r²SCAN predicts that an In atom (bonded to 5 O and 1 H; to 6 O without the defect; 2.00 Å from the defect) at an O vacancy holding one H (charge -1; as H on metal; the missing O was bonded to 3 In; nearest metals In at 1.9 Å, In at 2.0 Å, In at 2.7 Å, Zn at 3.0 Å and Zn at 3.1 Å) in amorphous In-Zn oxide (In:Zn = 2:1) (remark: such values missed their lab check, which had only other elements; a learned potential made the glass; it may ionize in a larger cell; metals trap two of the electrons, and in HSE06 such forms are almost never as stable as charge +1) has a ¹¹⁵In nuclear quadrupole coupling constant (C_Q) of -227 MHz and a quadrupolar asymmetry of 0.70. r²SCAN predicts that an In atom (bonded to 5 O; 3.64 Å from the defect) at interstitial H (charge -1; as a hydroxyl; nearest metals Zn at 2.4 Å, In at 2.6 Å, In at 2.6 Å, In at 2.7 Å and In at 2.9 Å) in amorphous In-Zn oxide (In:Zn = 5:1) (remark: such values missed their lab check, which had only other elements; a learned potential made the glass; metals trap two of the electrons, and in HSE06 such forms are almost never as stable as charge +1; includes a lasting rearrangement of the glass) has a ¹¹⁵In nuclear quadrupole coupling constant (C_Q) of 124 MHz and a quadrupolar asymmetry of 0.66. LAK on r2SCAN geometries gives an In atom (bonded to 5 O; 3.60 Å from the defect) at interstitial H (charge -1; as H on metal; nearest metals Ga at 1.6 Å, In at 2.1 Å, In at 2.6 Å, In at 3.2 Å and In at 3.5 Å) in amorphous ternary oxide containing indium and gallium in a mole ratio of 2 to 1 (remark: such values missed their lab check, which had only other elements; a learned potential made the glass; usually not the lowest form at this charge) a ¹¹⁵In nuclear quadrupole coupling constant (C_Q) of 302 MHz.